Computed values

We ran r2SCAN on an interface-adjacent O vacancy for o-Hf0.5Zr0.5O2(100) on a-Al2O3 (0.1 Å into the amorphous Al2O3 from interface 2, at a site bonded to 2 Al + 1 Hf + 1 Zr) (remark: one site in one model; shallow levels aren't counted; a lower structure may be missing) and found that its equilibrium defect charge state for E_F at the orthorhombic Hf0.5Zr0.5O2 VBM is 2 e and its most stable charge state for E_F at the conduction band minimum of orthorhombic Hf0.5Zr0.5O2 is -1 e.